Computed values

| Formula | Space group | Case | Functional | Remark | Result |
|---|---|---|---|---|---|
| BaAu2Si2 | I4/mmm | - | vdW-DF2 | - | second-order elastic constant C33 94.97 GPa; second-order elastic constant C44 33.96 GPa; Voigt-Reuss-Hill Poisson ratio ν_VRH 0.353; longitudinal sound velocity v_l (polycrystalline) 3.213 km/s; polycrystalline transverse sound velocity 1.533 km/s; elastic Debye temperature θ_D 177.2 K |
| CsNa2ScCl6 | R3 | - | DFT (r2SCAN) | without LO-TO splitting | maximum zone-center phonon frequency (no LO-TO splitting) 299 1/cm |
| HfGeO4 | Cmmm | - | evGW0@r²SCAN | - | theoretical E_g (direct) 3.904 eV |
| Cd3ZnSe3Te | Cm | - | hybrid DFT (HSE06) | - | atomic volume 29 Å^3/atom |
| TaRuRhGa | F-43m | - | DFT-LDA | - | atomic volume 14 Å^3/atom |
| BaTa2S6 | P-31m | - | DFT (PBEsol) | doubtful | harmonic mean of the directional hole effective masses 0.599 m0 |
| NbRuCu | P63/mmc | fixed NbRuIr cell | DFT (PBEsol) | - | theoretical band gap E_g 0.0 eV |
| Mg2Cd4S3Se3 | P3m1 | at 4.5 GPa | SevenNet-0 (machine-learned potential) | - | atomic volume 25 Å^3/atom |
| Hg4STe3 | P3m1 | - | Stillinger-Weber (force field) | - | incompressibility 47 GPa |
| ScLiZnAl | F-43m | - | hybrid DFT (HSE06) | - | atomic volume 16 Å^3/atom |
| La2AsTe | P4/mmm | fixed La2AsSe cell | HISS | - | density of states N(E) averaged over approximately E_F ± 0.2 eV 0.265 states/eV per atom; mean Fermi velocity ⟨v_F⟩ 9.365 10⁵ m/s |
| Rb2HgZnF6 | Fm-3m | - | DFT (r2SCAN) | - | theoretical E_g (direct) 2.226 eV |
| RbCl2F | P4/mmm | - | hybrid DFT (HSE06) | - | theoretical E_g (direct) 4.223 eV |
| Y2ZnIn | P4/mmm | - | SevenNet-l3i5 (machine-learned potential) | - | atomic volume 25 Å^3/atom |
| FePtPdNi5 | P4/mmm | - | hybrid DFT (HSE06) | - | theoretical band gap E_g 0.0 eV |
| Ag2CdGeTe2Se2 | C2 | +1.5% equibiaxial strain in (100) | DFT (PBEsol) | - | elastic strain energy 1.564 meV atom⁻¹; average in-plane stress (tensile positive) 0.583 GPa |
| Ti4Mn | I4/m | on the lattice of Ti4Mo | DFT (PBEsol) | without LO-TO splitting | maximum zone-center phonon frequency (no LO-TO splitting) 262 1/cm |
| NbNS | Immm | - | r²SCAN+D3(BJ)+SOC | - | theoretical band gap E_g 0.0 eV |
| LaBiRuAlO6 | R3 | under 6 GPa | DFT (r2SCAN) | without LO-TO splitting | maximum zone-center phonon frequency (no LO-TO splitting) 752 1/cm |
| NiAs-type MgTe | - | +0.5% equibiaxial strain in (0001) | DFT (r2SCAN) | - | lowest Γ-point phonon frequency excluding acoustic modes (imaginary reported as negative) 92.22 1/cm; average high-frequency dielectric constant 7.593; long-wavelength index of refraction (isotropic average) 2.756 |
| Zr2Al | I4/mcm | +1.5% [100] uniaxial strain | DFT (r2SCAN) | without LO-TO splitting | maximum zone-center phonon frequency (no LO-TO splitting) 367 1/cm |
| ScPd5S | P4/mmm | - | DFT (PBEsol) | - | incompressibility 167 GPa |
| Cs2TeI3Cl3 | Fmm2 | - | DFT (r2SCAN) | - | formation energy from the elements -1.3 eV atom⁻¹ |
| Sn2Ge3S2Se3 | R3m | under 2 GPa | r²SCAN+rVV10 | doubtful: the gap is so narrow that the bands may be crossed or inverted | theoretical band gap E_g 0.1 eV |